Computed values

Task: estimate the r2SCAN result for a random mixed crystal of ZnTixGe1−xO3 (x = 0.375) (R-3).
Answer: mixing energy 14.2 meV/atom, interaction parameter 0.303 eV per shared site, density 5.85 g/cm³ and volume above Vegard's law 0.1 %

Q: What does r²SCAN with HSE06 band edges give for Fe on Cu's site in CuGaOS (P21/c)?
A: The unpaired electrons (charge +1) is 4 and the unpaired electrons (charge 0) is 3.